Simulation summary

Task: estimate the PBEsol ΔSCF on r2SCAN+rVV10 geometries result for a surface O atom (bonded to N of the adsorbate; 0.3 Å above the adsorbate-free surface's top heavy atom) beside reacted NF3 (split into FNO (with O from the slab, with no bond to the surface) and 2 × F (on Si)) on amorphous SiO2 with 4.1 OH per nm² (coverage 0.69 per nm²) (remark: its lab check passed, but had no case like this; one small patch, and a learned potential made the glass; the surface is metastable, as it has a lower form; other products may be lower; less sure, as electrons probably drifted into a level that the hole pulls down).
Answer: O 1s binding energy (referenced to the vacuum level of the adsorbate-free surface, calibrated to one measured line) 542.14 eV and O 1s BE shift from the substrate signal 3.98 eV